Calculated properties

We ran DFT-r2SCAN on Ta2ReCo in Fm-3m and found that its magnetization M is 0.4 μB per atom.